Computed values

ZrHf2C3 [P-3m1]; r²SCAN; bulk elastic modulus: 240 GPa
MgZr4N5 [C2/m]; r²SCAN; bulk elastic modulus: 238 GPa